First-principles data

[r²SCAN] Rb2TeAt6 [I4/m, #87]: V/N = 47.9 Å3/atom
[GGA-PBEsol] Zn6SSe5 [Pmm2, #25], cadmium on the zinc site (site 3 of 4), on 1 of 24 sublattice sites: energy of substitution = 0.35 eV
[GGA-PBEsol] K2AgCoH6 (11-20) [P-3m1, #164], d_slab = 8.4 Å: calculated Eg = 1.10 eV
[HSEsol] Ga2Al3O8 (110) [C2/m, #12], d_slab = 14.5 Å: work function Φ = 7.20 eV
[HSE] TiNbMoGa [P4mm, #99], neutral niobium antisite on the titanium site, 32-atom supercell, elemental reference states (remark: doubtful: it includes the strain energy of another functional's geometry): ΔEf = 0.42 eV
[TASK] Cd3SbClI2 [Pm, #6]: calculated largest gap near EF = 1.836 eV, calculated energy gap between occupied and unoccupied states = 1.836 eV
[HSE] Fe3PtNi3 (100) [I4mm, #107], d_slab = 5.1 Å (remark: doubtful: it includes the strain energy of another functional's geometry): specific surface energy = 1.94 J/m²
[GGA-PBEsol] Y6AsSb5 [C2/m], (010) surface, 6.4 Å film: specific surface energy = 1.19 J/m²
[GGA-PBEsol] Y5InAl4 (110) [P4/mmm, #123], d_slab = 10.1 Å: work function Φ = 3.38 eV
[HSE] CoPdNi2 [P3m1, #156] (remark: doubtful: the cells may be in different spin or electronic states, so their differences needn't come from the stated change): max. atomic spin moment ms = 1.933 μB
[HSEsol] RbNbS3 (010) [Cmc21, #36], d_slab = 6.1 Å: calculated Eg = 0.85 eV
[DFT-LDA] In3Ga2P5 [I-4m2]: electron band mass = 0.05 m_e
[WC] CoNiInSb (100) [P21, #4], d_slab = 4.9 Å: mean density of states in a window of roughly ±0.2 eV centred on EF = 1.147 states/eV per atom, near-EF spin polarization = -65.56 %, max. atomic spin moment ms = 1.311 μB
[HISS] CaPd2Sn, (100)-cut slab, thickness: approx. 8 Å, indexing: ordered cell: work function Φ = 3.49 eV
[r²SCAN] YMnAlS4 [Imma], Ge substituting for Al, 1 in 4 (remark: not the ground state): a-axis lattice constant = 7.485 angstrom, unit-cell edge length b = 7.599 angstrom, c-axis length = 10.61 angstrom, average nearest-neighbor distance at the 4-coordinate dopant site = 2.390 angstrom, ΔV_atom/V_atom = 0.795 %
[r2SCAN+D3(BJ)-ATM] VTaO4 [C2/m]: max. atomic spin moment ms = 1.577 μB
[DFT-LDA] InGa3Te3S [P3m1], neutral Ga vacancy (site 2 of 3), 32-atom cell, from the pure elements (remark: doubtful: it includes the strain energy of another functional's geometry): ΔEf = 2.15 eV
[BEEF-vdW] Y3CuZn2 [P4/mmm], (110) surface, 9.8 Å film (remark: doubtful: it includes the strain energy of another functional's geometry): specific surface energy = 1.10 J/m²
[r²SCAN] YPtGa4 [Cmcm, #63]: V/N = 18.1 Å3/atom
[r²SCAN] Ti2Pd2GaBi [I-42d, #122], neutral palladium antisite on the bismuth site, 24-atom supercell, elemental reference states: ΔEf = 1.90 eV
[GGA-PBEsol] Hf6MoAl [I4/mmm]: calculated Eg = 0.00 eV
[GGA-PBEsol] KLaS2 [R-3m], (11-20) surface, 6.4 Å film: specific surface energy = 0.77 J/m²
[r²SCAN] Zr4Pd2Bi3Sb3 [Fmm2, #42]: V/N = 23.5 Å3/atom
[WC] Au5Zn4Al [P4/mmm, #123]: mean density of states in a window of roughly ±0.2 eV centred on EF = 0.239 states/eV per atom